DFT results

binary-encounter-Bethe (BEB) theory on Hartree-Fock orbitals with an ωB97M-V threshold predicts that gaseous NbOBr3 (name: tribromooxoniobium) (remark: not checked against measurements; Hartree-Fock's electronic state may differ from DFT's) has a total ionisation cross section σ_ion for 100 eV electrons of 14.9 Å², a total ionisation cross section σ_ion for 200 eV electrons of 11.7 Å², a total ionisation cross section σ_ion for 500 eV electrons of 6.78 Å² and a total ionisation cross section σ_ion for 1000 eV electrons of 4.10 Å².
ωB97M-V//ωB97X-D3(BJ) gives the gas-phase dissociative electron attachment e⁻ + Ga(tBu) → Ga + tBu⁻ (remark: not checked against measurements) a thermochemical reaction threshold ΔE(0 K) of 2.26 eV.